Simulation summary

beta-elemental tantalum (space group P4_2/mnm), -3% uniaxial deformation along [001]
functional: SevenNet-l3i5 (machine-learned potential)
energy relative to the unstrained cell: 6.038 meV/atom
uniaxial stress, positive in tension: -3.526 GPa

H4NF (space group P63mc), +4.5% shear strain between [1-100] and [0001]
functional: vdW-DF-cx
energy relative to the unstrained cell: 0.296 meV/atom
shear stress: 0.209 GPa

Ba2SrTi3O9 (space group Cmmm), +2.4% uniaxial strain along [100], other dimensions held
functional: MACE-MPA-0 (machine-learned potential)
energy relative to the unstrained cell: 6.988 meV/atom
uniaxial stress, positive in tension: 7.064 GPa

SmSbTe (space group P4/nmm), (110)-plane biaxial strain: +3%, cell clamped out of plane
functional: MACE-MPA-0 (machine-learned potential)
energy relative to the unstrained cell: 22.02 meV/atom
mean in-plane stress, positive in tension: 3.714 GPa